1. SrCu2O2 (space group I41/amd), -2% uniaxial strain along [001]: PET-OMAD-S (machine-learned potential) volume 14.3 Å^3/atom
2. orthorhombic Nb5Bi (space group No. 65): r2SCAN+D3(BJ)-ATM volume 18.8 Å^3/atom
3. orthorhombic Ti4Bi2Sb5As (space group No. 38): r2SCAN+D3(BJ)-ATM volume 21.4 Å^3/atom
4. trigonal Ti2ZrS4Se2 (space group No. 156), -1% (0001) biaxial strain: r2SCAN+D3(BJ) volume 20.9 Å^3/atom